First-principles data

crystal; space group; case; method; remark; result
gallium(III) oxide; C2/m; decohesion between adjacent (111) planes, β-Ga₂O₃ prototype, setting b < c < a, β = 104°, O/O terminations, atomic plane spacing of 1.16 Å at the cut; DFT (r2SCAN); -; "rigid separation energy (at a rigid opening of 0.15 Å) 0.192 J/m²; rigid separation energy (at a rigid opening of 0.3 Å) 0.614 J/m²; rigid separation energy (at a rigid opening of 0.45 Å) 1.109 J/m²; rigid separation energy (at a rigid opening of 0.6 Å) 1.599 J/m²; rigid separation energy (at a rigid opening of 0.8 Å) 2.180 J/m²; rigid separation energy (at a rigid opening of 1.05 Å) 2.756 J/m²"
amorphous Ga-Zn oxide (Ga:Zn = 5:1); -; "O atom (bonded to 2 Ga and 1 Zn; 2.62 Å from the defect) at interstitial H (charge +1; as a hydroxyl; nearest metals Ga at 2.3 Å, Ga at 2.4 Å, Ga at 2.6 Å, Zn at 2.6 Å and Ga at 3.1 Å)"; DFT (r2SCAN); "such values missed their lab check; a learned potential made the glass"; "quadrupole coupling C_Q of ¹⁷O 4.98 MHz; field-gradient asymmetry η 0.61"
ruthenium monosilicide; Pm3̄m; Na diffusion via vacancies, substituting for Ru, as a complex with a vacant Ru site; RPBE on r²SCAN geometries; "not checked against measurements; an upper bound; sensitive to the numerical settings; activation energies built on it missed their lab check"; "migration barrier (in all three dimensions) 3.32 eV; top of the highest hop in which the guest moves (above the lowest guest-vacancy pair) 1.15 eV"
gas-phase dissociative electron attachment e⁻ + VCl3(NEt2) → VCl2(NEt2) + Cl⁻; -; -; B2GP-PLYP-D3(BJ)//ωB97X-D3(BJ); "not checked against measurements; spin-contaminated; a structure keeps a stray imaginary mode"; thermochemical threshold energy at 0 K -0.76 eV
alpha-quartz silica; P3₂21; C_O-V_O complex, net magnetization 1 μB (q = +3), 0 μB (q = +2), metastable geometry for q = +2; DFT (r2SCAN); "one charge is never the lowest (negative U); a lower electronic state was found; the pair isn't bound at some charges; an unsure charge correction; such energies were too low in their lab check"; "vertical emission energy if radiative (electron capture at charge +3) 3.05 eV; vertical photoionization energy (hole release from charge +3) 3.55 eV"
gaseous Ta(NEt)F3; -; name: (ethylimido)trifluorotantalum; G0W0@ωB97X-D3(BJ)//ωB97X-D3(BJ); not checked against measurements; "binding energy of occupied level 7 (counted from the highest, with levels of like energy grouped) 15.9 eV; binding energy of occupied level 8 (counted from the highest, with levels of like energy grouped) 16.0 eV; binding energy of occupied level 9 (counted from the highest, with levels of like energy grouped) 16.2 eV; binding energy of occupied level 10 (counted from the highest, with levels of like energy grouped) 16.4 eV; binding energy of occupied level 11 (counted from the highest, with levels of like energy grouped) 16.5 eV; binding energy of occupied level 12 (counted from the highest, with levels of like energy grouped) 19.9 eV"
the reaction NiCp(NO)* → Ni(Cp)* + NO* on Al/Ni-terminated NiAl(110) precovered with 3.0 (Cp) per nm²; -; 1.64 nm² cell; harmonic transition-state theory on optB88-vdW//rev-vdW-DF2; "the same calculation in rev-vdW-DF2 missed its lab check on clean surfaces' barriers; may be too fast, as any rise to the separated fragments isn't counted"; "log10 of the forward rate constant in s⁻¹ (200 °C) 4.1; log10 of the forward rate constant in s⁻¹ (300 °C) 5.6; log10 of the forward rate constant in s⁻¹ (400 °C) 6.8"
orthorhombic (Pca2_1) ZrO₂(111) ferroelectric capacitor with Ru(0001) electrodes at zero bias; -; 6 cation planes thick, hcp Ru strained to fit the film, abrupt single-domain model, polarization counted from cubic fluorite, with 1/2 O added and 1/2 H added for each outermost cation at its top interface, at the top electrode; TASK on r²SCAN+rVV10 geometries; "the same calculation in r2SCAN+rVV10 missed its lab check; includes any change in the interface's bonding"; change in the electron barrier on polarization switching (pointing away from the electrode minus toward it) -0.36 eV
α-Al₂O₃(0001) chlorinated to 5.1 terminal Cl and 5.1 bridging OH per nm²; -; "C atom (in C4H10AlO; bonded to H, O and 2 C) of the adsorbed product of the step O-H* + AlMe2(OiPr) → O-AlMe(OiPr)* + CH4, surface coverage 0.73 nm⁻²"; HSE06 ΔSCF on r²SCAN+rVV10 geometries; "not checked against measurements; the product may have lower forms"; core-level C 1s binding-energy shift (relative to C bonded to H, O and 2 C in gaseous AlMe2(OiPr)) 1.07 eV
two-HF pathway for Si–N cleavage in the Si(CH₂SiH₃)(OH)₂-NHSiH₃ model of SiCN in aqueous solution; -; extra explicit H2O: 3, etchant: 1 mol/L, preassociated, mechanism: associative; PBE0-D3(BJ)/SMD//B3LYP-D4; this method missed its lab check; "Gibbs energy of the reactant complex relative to the separated reactants (25 °C) 15.0 kJ/mol; Gibbs energy of the first transition state relative to the separated reactants (Si-F forms, 25 °C) 44.7 kJ/mol; Gibbs energy of the intermediate relative to the separated reactants (adduct, 25 °C) 4.8 kJ/mol; Gibbs energy of the second transition state relative to the separated reactants (Si-N breaks, 25 °C) 6.3 kJ/mol; Gibbs energy of the product complex relative to the separated reactants (25 °C) -46.4 kJ/mol"
TiN(111) with NH adsorbed at 100% of the lattice positions that the next N atoms would occupy; -; "C atom (in C7H13N2Ti; bonded to 3 H and N; one of 2 alike) of the adsorbed product of the step N-Ti(C5H5)(NMe2)2* + NH3 → N-Ti(C5H5)(NH2)(NMe2)* + HNMe2 (earlier: TiCp(NMe2)3 binds at N-H and loses NMe2 as HNMe2), surface coverage 1.08 nm⁻²"; r²SCAN on r²SCAN+rVV10 geometries; "an idealized termination; the product may have lower forms"; "Bader charge of C (ground state) 0.36 e; range of the initial-state C 1s shifts over the like atoms (highest less lowest) 0.11 eV"
transition state of the gas-phase oxidative addition Ru(PhEt) + HF → RuH(PhEt)F; -; "triplet path; PhEt: ethylbenzene"; ωB97X-D3(BJ); -; "F-H distance (breaking bond) 1.33 Å; F-H Mayer bond order (breaking bond) 0.31; Ru-F distance (forming bond) 2.15 Å; Ru-F Mayer bond order (forming bond) 0.39; Ru-H distance (forming bond) 1.62 Å; Ru-H Mayer bond order (forming bond) 0.60"
4H-silicon carbide; P6₃mc; F_C-Si_C complex, most stable geometry for each charge state; hybrid DFT (HSE06); not checked against measurements; "relaxation volume (charge 0) 20.2 Å³; slope of the formation energy with tensile biaxial strain in the (001) plane (charge 0) -305 meV/%; slope of the formation energy with tensile strain under uniaxial stress along [100] (charge 0, minimum over orientations) -202 meV/%; slope of the formation energy with tensile strain under uniaxial stress along [100] (charge 0, maximum over orientations) 15 meV/%"
aluminum nitride; -; Be_Al-Si_Al complex, charge +1, spin 1/2, about Cs symmetry, nucleus: Al with 4 N at 1.89 to 1.90 Å, 2.84 Å from the atom with the most spin; r²SCAN on HSE06 geometries; the isotropic part lacks core polarization; "isotropic ²⁷Al hyperfine coupling a 7.16 MHz; axial ²⁷Al hyperfine coupling b (A∥ = a + 2b) 0.39 MHz"
ligand-exchange intermediate for ReF₆(g) + AlH(CH₃)₂(g) → ReHF₅(g) + Al(CH₃)₂F(g); -; spin doublet, holding both the reactant bond and the product bond; ωB97X-D3(BJ); -; "entropy at 298 K and 1 bar relative to the separated reactants -166.4 J/(mol K); Re-Al distance (additional bond between the two reactants) 3.06 Å; Re-Al Mayer bond order (additional bond between the two reactants) 0.14; total Hirshfeld charge on the first reactant's atoms -0.24 e; net spin population on the first reactant's atoms 1.01"
polar orthorhombic (Pca21) ZrO2 with Na on 6.25% of the cation sites and compensating vacancies on 4.69% of the O sites; -; stress-free, one quasi-random Zr30Na2O61 cell; r²SCAN+rVV10; -; "effective coordination number of Na 5.3; mean bond length of Na 2.349 Å; effective coordination number of Zr 6.5; mean bond length of Zr 2.134 Å; effective coordination number of O 3.3; mean bond length of O 2.138 Å"